Calculated properties

| formula | system | functional | remark | result |
|---|---|---|---|---|
| gaseous Ti(NMe2)3(OSiH3)⁻ | doublet, anion of: tris(dimethylamido)(siloxo)titanium | ωB97X-D3(BJ) | - | center-to-ligand d_min(Ti–N) 1.974 Å; maximum centre-to-ligand Ti–N distance 1.986 Å; titanium–oxygen distance 1.954 Å; narrowest N–Ti–N angle 108 degrees; maximum bond angle θ(N-Ti-N) 111 degrees; minimum bond angle θ(N–Ti–O) 104 degrees |
| corundum (aluminum(III) oxide) | complex of copper at an interstitial site and substitutional lanthanum on the aluminum site, charge +3, spin 1, about C1 symmetry, nucleus: O with 1 Cu at 1.92 Å and 4 Al at 1.93 to 2.14 Å, 1.92 Å from the atom with the most spin | r2SCAN on HSE06 geometries | the sign means little, as η is near 1 | ¹⁷O NQCC -3.30 MHz |
| SiHCl₃ on fluorinated anatase-phase TiO₂(101) with terminal and bridging F densities of 5.2 and 5.2 nm⁻² | adsorbed without dissociation, 0.86/nm² | ωB97M-V//r2SCAN+rVV10 | not checked against measurements | binding energy to the surface (negative if bound) -0.36 eV |
| Ru(0001) (clean surface) | ordered monolayer of the sulfonic acid C10H5F17O3S (R-SO3H → RSO3* + ½ H2, R = 1H,1H,2H,2H-perfluorodecyl), molecular coverage 3.17 nm⁻², 2 per periodic cell | rev-vdW-DF2 | this kind of calculation missed its lab check; such tilts were far too large | average inclination of the tails to the substrate normal 36.5 degrees |
| a-GaZnO (Ga:Zn = 2:1) | O atom (bonded to 2 Ga and 1 Zn; to 2 Ga and 2 Zn without the defect; 2.86 Å from the defect) at interstitial H (charge +1; as a hydroxyl; nearest metals Zn at 2.4 Å, Ga at 2.4 Å, Ga at 2.5 Å, Zn at 2.6 Å and Ga at 2.7 Å) | LAK on r2SCAN geometries | such values missed their lab check; a learned potential made the glass | electric quadrupole coupling constant C_Q of the O-17 nucleus 4.43 MHz |
| adsorbate-free Ir (111) facet | C atom (in C5H5; bonded to H and 2 C, and to Ir of the surface; one of 5 alike) of reacted MgCp2 (split into C5H5Mg (on Ir) and C5H5 (on Ir)), adsorption density 0.98 nm⁻² | PBEsol ΔSCF on r2SCAN+rVV10 geometries | not checked against measurements; other products may be lower | core-level C 1s binding-energy shift (relative to C bonded to H, 2 C and Mg in gaseous MgCp2, after adding the adsorbate-free surface's work function) -0.13 eV |
| single iron adatom at a close-packed step of Au(100) | - | r2SCAN+rVV10 | - | energy at the lower step edge relative to the terrace -0.170 eV |
| amorphous W48Si12C40 | melt-quenched | r2SCAN on PBEsol geometries | some light atoms bonded to each other; a learned potential made the glass | density of states at the Fermi energy N(EF) 0.37 states/(eV atom) |
| gaseous BCl3(py) | name: trichloro(pyridine)boron | G0W0@ωB97X-D3(BJ)//ωB97X-D3(BJ) | not checked against measurements | IE of occupied level 17, numbered from the top with degenerate levels merged 22.1 eV; IE of occupied level 18, numbered from the top with degenerate levels merged 24.0 eV; IE of occupied level 19, numbered from the top with degenerate levels merged 24.1 eV; IE of occupied level 20, numbered from the top with degenerate levels merged 25.3 eV; IE of occupied level 21, numbered from the top with degenerate levels merged 25.7 eV; IE of occupied level 22, numbered from the top with degenerate levels merged 26.8 eV |
| reaction Mo(C6H6)2* + O* → Mo(cyclo[CCHCHCHCHCH])(C6H6)* + OH* on Mo(321) | - | optB88-vdW//rev-vdW-DF2 | this method puts whole depositions too far uphill; an adsorbate's ring lies on the surface, and has nearly left its metal | ΔE_rxn (species adsorbed separately) 0.09 eV |
| amorphous 3:2:1 indium-gallium-zinc oxide | O atom (bonded to 2 In, 1 Ga and 1 Zn; 2.94 Å from the defect) at interstitial H (charge -1; as a hydroxyl; nearest metals Zn at 2.2 Å, Zn at 2.4 Å, Zn at 2.5 Å, In at 3.0 Å and In at 3.1 Å) | LAK on r2SCAN geometries | such values missed their lab check; a learned potential made the glass; the structure isn't a minimum in HSE06; it may ionize in a larger cell; metals trap two of the electrons, and in HSE06 such forms are almost never as stable as charge +1 | electric quadrupole coupling constant C_Q of the O-17 nucleus -2.99 MHz |
| the gas-phase protolysis Ru(CH2CHCH2)2(cod) + HI → Ru(CH2CHCH2)(cod)I + CH3CHCH2 | cod: 1,5-cyclooctadiene | ωB97X-D3(BJ) | - | length of the reacting Ru–C bond in the first reactant 2.17 Å; Mayer bond index for the Ru-C bond that reacts in the first reactant 1.85; q_Hirshfeld(Ru) in the first reactant 0.40 e; length of the reacting H–I bond in the second reactant 1.61 Å; second-reactant Mayer bond order for the H–I bond that undergoes reaction 0.99 |